Compound	Symmetry	System	Method	Remark	Cleavage energy [J/m2]
Bi2SbAsSeTe5	Pm	two-dimensional (2D) nanosheet, 2 ML	PET-MAD-S 1.6+D3(BJ) (machine-learned potential)	-	0.4
brucite MgH2O2	P-3m1	two-dimensional (2D) nanosheet, 2 ML	r2SCAN+D3(BJ)	-	0.7
WSSe	R3m	sheet, 1 layer	PBE+D3(BJ)	-	0.6
Ge2NBr	Pmn21	two-dimensional (2D) nanosheet, 2 ML	rVV10	-	0.3
Sb2SSeTe	R3m	two-dimensional (2D) nanosheet, 3 ML	PET-MAD-S 1.6+D3(BJ) (machine-learned potential)	-	0.4
WMoSe4	Pmma	two-dimensional (2D) nanosheet, 2 ML	MACE-MPA-0+D3(BJ) (machine-learned potential)	-	0.5
2H-SnS2	P-3m1	two-dimensional (2D) nanosheet, 4 ML	PBE+D3(BJ)	-	0.3
InGaSe2	P3m1	two-dimensional (2D) nanosheet, 1 layer thick	PET-OMat-S+D3(BJ) (machine-learned potential)	-	0.3
SnCuO2	P4mm	two-dimensional (2D) nanosheet, 4 ML	PBE+D3(BJ)	-	0.4
W2MoS6	Cm	two-dimensional (2D) nanosheet, 2 ML	PBE+D3(BJ)	-	0.6
GaTeCl	Pnnm	two-dimensional (2D) nanosheet, 2 ML	PBE+D3(BJ)	-	0.3
In4Ga2TeSe5	Cm	two-dimensional (2D) nanosheet, 1 layer thick	PBE+D3(BJ)	-	0.3
Sn2S3Se	Pm	two-dimensional (2D) nanosheet, 2 ML	PBE+D3(BJ)	-	0.3
GeS	R3m	two-dimensional (2D) nanosheet, 1 layer thick	DFT-LDA	-	0.5
NaTiWO4	P3m1	two-dimensional (2D) nanosheet, 2 ML	PBE+D3(BJ)	-	0.7
alpha-GeSe	-	two-dimensional (2D) nanosheet, 2 ML	rev-vdW-DF2	doubtful	0.5
ZrTiSe4	P2/m	two-dimensional (2D) nanosheet, 3 ML	PBE+D3(BJ)	-	0.5
ZrSeTe	P3m1	two-dimensional (2D) nanosheet, 3 ML	PBE+D3(BJ)	-	0.5
In6TeSSe4	Cm	two-dimensional (2D) nanosheet, 2 ML	SevenNet-l3i5+D3(BJ) (machine-learned potential)	-	0.3
PtSSe	P21/m	two-dimensional (2D) nanosheet, 1 layer thick	r2SCAN+D3(BJ)	-	0.4
In6Se5S	Cm	two-dimensional (2D) nanosheet, 2 ML	MACE-MPA-0+D3(BJ) (machine-learned potential)	-	0.3
As	Cmce	sheet, 1 layer	DFT-LDA	doubtful: it relaxed to a cell whose proportions differ from the given one's by over 8%	0.5
CdCl2	R-3m	sheet, 1 layer	PBE+D3(BJ)	-	0.2
WTeSe	C2/m	sheet, 1 layer	PBE+D3(BJ)	-	0.6